Compound, Symmetry, Functional, Result
KScSe₃Zn, Cmcm, "r2SCAN, of the electrons alone, at long wavelengths", n_max − n_min 0.477; optical refractive index 2.413
BBrSe₃Tl₄, R3m, "at 0 K, PBEsol", maximum clamped Pockels coefficient r^S 9.35 pm/V; largest product of refractive index cubed and clamped Pockels coefficient 241.9 pm/V; largest clamped electro-optic figure of merit n³r/ε with ε along the field 9.35 pm/V